Computed values

Compound  Space group  Case  Method  Remark  Result  observed
Sn3GeSi2N8  Pm  -  PET-MAD-S 1.6 (machine-learned potential)  -  arithmetic mean of the Voigt and Reuss shear moduli 56.17 GPa; Young's modulus E in the Hill approximation 149.5 GPa  -
Sn2Si3Ge5  I-4m2  +2.4% equibiaxial strain in (001)  DFT (PBEsol)  -  cell volume per atom 25 Å3/atom  -
GeSiN2O  Cc  under uniaxial strain of -1% in the [010] direction  BLYP  -  cell volume per atom 13 Å3/atom  -
SrMg2Bi2  P-3m1  under uniaxial strain of +1.2% in the [11-20] direction  PBE0@PBE  -  calculated minimum direct band gap 1.675 eV  -
BaSr2Ti3O9  P-3m1  +2.25% equibiaxial strain in (0001)  DFT (PBEsol)  -  out-of-plane strain normal to (0001) -1.308 %  -
wurtzite zinc telluride  P63mc  -  DFT (PBE)  -  minimum optical phonon frequency ω_min at the Γ point (imaginary modes negative) 41.72 cm-1  -
Cu6InSn  P4/mmm  -1% biaxial strain in the (001) plane  DFT (PBE)  doubtful  strain energy per atom 1.484 meV/atom  -
chromium tantalate (CrTaO4)  Cmmm  -  DFT (PBE)  -  magnetic moment per atom 0.5 μB per atom  -
Zr4Cr3N7  C2/m  under uniaxial strain of -3% in the [100] direction  DFT-LDA  -  magnetic moment per atom 0.5 μB per atom  -
YRu3Si2  P6/mmm  -  DFT (PBEsol)  -  lattice parameter a 5.491 angstrom; c-axis lattice parameter 3.611 angstrom; D_calc 7.893 g/cc; mean distance to the closest neighbouring atom 2.531 angstrom; shortest center-to-vertex distance in the Si coordination polyhedron 2.403 angstrom; longest center-to-vertex distance in the Si coordination polyhedron 2.403 angstrom  -
Cd3SSeTe  P3m1  +3% equibiaxial strain in (0001)  Stillinger-Weber (force field)  -  strain energy per atom 15.52 meV/atom; mean in-plane stress (negative in compression) 2.845 GPa  -
EuSrO2  P4/mmm  -  DFT (PBE)  -  cell volume per atom 17 Å3/atom  -
TaNb5N6  Imm2  -3% uniaxial strain along [001], other dimensions held  SevenNet-0 (machine-learned potential)  -  strain energy per atom 15.41 meV/atom; σ_uniaxial (tensile > 0) -15.13 GPa  -
HfTaN  Pmn21  Pmn21 order with 42% unlike pairs  DFT-LDA  doubtful: it includes the strain energy of another functional's geometry  E_form -1.4 eV atom⁻¹  -
ScGa2AlN4  P-42m  -  DFT (PBEsol)  -  hole effective mass (harmonic mean over directions) 1.615 m_e; arithmetic mean of the Voigt and Reuss shear moduli 74.16 GPa; Young's modulus E in the Hill approximation 194.9 GPa; stiffness matrix element C11 238.3 GPa; stiffness matrix element C12 150.2 GPa  -
In3PSb2  Fmmm  -  MACE-MPA-0 (machine-learned potential)  doubtful: the cell's symmetry or starting geometry may have kept it from a lower structure  cell volume per atom 26 Å3/atom  -
Ba2NbSnO6  P4/mmm  -  MACE-MPA-0 (machine-learned potential)  -  bulk elastic modulus 108 GPa  -
SrPbTi2O6  P4/mmm  -  DFT (PBEsol)  doubtful: it includes the strain energy of another functional's geometry  E_form -2.8 eV atom⁻¹  -
MgCdZn4O6  P2/m  +1.6% biaxial strain parallel to (001), zero out-of-plane strain  HSE06@PBE  -  calculated band-gap energy 2.2 eV  -
Ti2VC3  Immm  -  DFT-LDA  -  electronic DOS in a window of about ±0.2 eV centered on the Fermi energy 0.331 states/eV per atom  -
RhIr3O8  Cmmm  -  MS2  -  electronic DOS in a window of about ±0.4 eV centered on the Fermi energy 0.456 states/eV per atom  -
Y3Co6NiC2  P63/mmc  -  DFT (PBE)  -  cell volume per atom 13 Å3/atom  -
antiperovskite La3AlC  -  -3% equibiaxial strain in (001)  r2SCAN meta-GGA  -  calculated band-gap energy 0.0 eV  -
W3MoO12  Pmm2  under uniaxial strain of +1.2% in the [010] direction  DFT (PBE)  -  cell volume per atom 14 Å3/atom  -
iron palladium (FePd)  Pm-3m  P = 1.5 GPa  AM05  not the ground state  cell volume per atom 13 Å3/atom  -
WMoSe4  Pm  -  PBE+D3(BJ)  -  E_form -0.5 eV atom⁻¹  -
scheelite-type LuVO4  I41/a  -  rSCAN  doubtful: it includes the strain energy of another functional's geometry  E_form -3.3 eV atom⁻¹  -
Hf2ZrNb2N5  I4mm  -  PET-MAD-S 1.6 (machine-learned potential)  -  minimum optical phonon frequency ω_min at the Γ point (imaginary modes negative) 52.84 cm-1  -
V3Mn3Sn2  Amm2  +1.6% biaxial strain parallel to (001), zero out-of-plane strain  SevenNet-l3i5 (machine-learned potential)  -  strain energy per atom 6.452 meV/atom; mean in-plane stress (negative in compression) 4.165 GPa  -
MoReS4  C2/m  under uniaxial strain of -2% in the [001] direction  r2SCAN+D3(BJ)  -  cell volume per atom 18 Å3/atom  -
MoVS2Se2  P3m1  -  PBE+D3(BJ)  -  cell volume per atom 18 Å3/atom  -
gold (Au)  I4/mmm  -  PET-OMat-S (machine-learned potential)  doubtful: it relaxed to a cell whose proportions differ from the given one's by over 8%  arithmetic mean of the Voigt and Reuss shear moduli 13.19 GPa; Young's modulus E in the Hill approximation 38.35 GPa; stiffness matrix element C11 137.7 GPa; stiffness matrix element C12 137.0 GPa; stiffness matrix element C13 139.2 GPa; stiffness matrix element C33 147.2 GPa  Au (Fm-3m): shear modulus = 28 GPa (hard); Au (fcc, Fm-3m): Young's modulus = 80 GPa (298 K)